Computed values

hybrid DFT (HSE06) predicts that SrScIr4 (space group F-43m) has a density of electronic states g(E) within roughly 0.2 eV on either side of the Fermi level of 0.683 states/eV per atom.

DFT (LDA) predicts that CrB-type VB (space group #63) (under uniaxial strain of -0.8% in the [010] direction) has a density of electronic states g(E) within roughly 0.2 eV on either side of the Fermi level of 0.306 states/eV per atom and an average electron speed at the Fermi level of 3.950 10⁵ m/s.